When a Ba-for-Hf substitution in monoclinic hafnium oxide is calculated with HSE06 (remark: a further charge may be stable), the q$_{min}$ (lowest stable charge state) is -2 e.
We ran BEEF-vdW on rescaled rev-vdW-DF2 geometries on a single W-for-Ti substitution 0.4 Å under the mixed Si–Ti termination of TiSi(210) (lattice constants b < c < a) (remark: the same calculation in rev-vdW-DF2 missed its lab check on pure metals; not fully relaxed) and found that its formation energy of substitutional W on the Ti site (referenced to the elemental solids) is 1.15 eV and its ΔE$_{seg}$ (this site minus the equivalent site at 5.1 Å depth) is -0.16 eV.
When Pca2₁ HfO$_{2}$:N (3.12% anion-site substitution, 1.56% of O sites vacant for charge compensation) ((111) film, 0% biaxial, Hf$_{32}$O$_{61}$N$_{2}$ cell, uniform reversal (polar and spacer layers interchange)) is calculated with HSE06 on r2SCAN+rVV10 geometries (remark: another path to the same state is lower), the theoretical VBM–CBM gap (at the transition state) is 4.61 eV.
We ran r2SCAN on cleavage on the (0001) plane of InGaZnO4 [R3m] (cation-ordered R3m structure, cut between atomic planes 1.96 Å apart, with O outermost on one side and Ga and O on the other) (remark: on a k-mesh that may miss the band edges) and found that its theoretical energy gap E$_{g}$ with the separation across the cleavage plane rigidly increased by 1.05 Å is 0.00 eV, its theoretical energy gap E$_{g}$ with the separation across the cleavage plane rigidly increased by 1.4 Å is 0.00 eV, its theoretical energy gap E$_{g}$ with the separation across the cleavage plane rigidly increased by 1.9 Å is 0.00 eV, its theoretical energy gap E$_{g}$ with the separation across the cleavage plane rigidly increased by 2.6 Å is 0.00 eV and its theoretical energy gap E$_{g}$ with the separation across the cleavage plane rigidly increased by 3.6 Å is 0.00 eV.
We ran PBEsol on antipolar orthorhombic (Pbca) HfO$_{2}$ co-doped with 12.5 cat.% Sc and 6.25 cat.% W (0 GPa, Hf$_{26}$Sc$_{4}$W$_{2}$O$_{64}$ quasirandom supercell, single configuration) (remark: not checked against measurements) and found that its energy relative to the polar orthorhombic Pca2_1 phase is -10.3 meV per formula unit.
When a Ga atom (bonded to 4 O; 3.14 Å from the defect) at an O vacancy holding one H (charge -1; as H on metal; the missing O was bonded to 2 In, 1 Ga and 1 Zn; nearest metals Ga at 1.6 Å, In at 2.1 Å, In at 2.2 Å, Zn at 2.9 Å and Zn at 3.0 Å) in amorphous phase of In-Ga-Zn-O with 3:2:1 cation stoichiometry is calculated with LAK on r2SCAN geometries (remark: such values missed their lab check; a learned potential made the glass; it may ionize in a larger cell; metals trap two of the electrons, and in HSE06 such forms are almost never as stable as charge +1), the NQCC C_Q for Ga-71 is 15.2 MHz.
We ran binary-encounter-Bethe (BEB) theory on G0W0 levels//ωB97X-D3(BJ) on gaseous RuHCl3 (name: trichlorohydridoruthenium) (remark: not checked against measurements; a ground state's spin is unsure) and found that its electron collisional ionisation rate coefficient in a Maxwellian plasma with kT_e = 2 eV is 3.6e-16 m³/s, its electron collisional ionisation rate coefficient in a Maxwellian plasma with kT_e = 3 eV is 3.2e-15 m³/s, its electron collisional ionisation rate coefficient in a Maxwellian plasma with kT_e = 5 eV is 2.2e-14 m³/s and its electron collisional ionisation rate coefficient in a Maxwellian plasma with kT_e = 10 eV is 1.1e-13 m³/s.
We ran r2SCAN molecular dynamics on a recoiling Sb atom in gallium antimonide [F$\bar{4}$3m, no. 216] (PKA bonded to 4 Ga, 144-atom supercell, T = 0 K, recoil about 3° off [$\bar{1}$$\bar{1}$$\bar{1}$] and 3° from the direction to a bonded neighbor, impact parameter 0.1 Å with the Ga atom 2.6 Å ahead, single trajectory at a PKA energy of 8.29 eV) and found that its number of surviving Ga vacancies is 1, its number of surviving Sb vacancies is 0.00, its final N$_{int}$ + N$_{off}$-site + N$_{antisite}$ is 1, its N$_{repl}$ (same-species replacements) is 0.00 and its distance between the initial and final positions of the primary knock-on atom (PKA) is 0.3 angstrom.